First-principles data

Calculations on the (11-20) face of Zn3GeO4 (R3m, rhombohedral) (8.5 Å thin film) with PBEsol+D3(BJ) yield an ionization potential of 5.48 eV.

With PBEsol, we obtain for the (10-10) surface of Ga3AlIn2N6 (P31m) (9.9 Å film) an ionization potential of 5.46 eV.